Simulation summary

Q: What does r²SCAN give for half-Heusler GeNiZr [#216] (+1.5% biaxial strain in the (001) plane)?
A: The strain energy is 6.579 meV/atom and the mean in-plane stress (negative in compression) is 4.202 GPa.

Q: What does PET-OMat-S (machine-learned potential) give for monoclinic CNbV [#11]?
A: The lowest zone-centre optic mode frequency (negative when imaginary) is 176.7 1/cm.

Task: estimate the r2SCAN+D3(BJ) result for monoclinic Cl₄Cs₂KRb [#10].
Answer: formation enthalpy -2.3 eV/atom

Q: What does r²SCAN give for rhombohedral ILaNa₂O₆ [#148] (-1% biaxial strain in the (11-20) plane)?
A: The strain energy is 1.577 meV/atom and the mean in-plane stress (negative in compression) is -1.856 GPa.